First-principles data

NaLi₂Zr₃Rh₃Sn₃ (Imm2) by hybrid DFT (HSE06) -> mean bond length at the Na site for 8-fold coordination 2.835 Å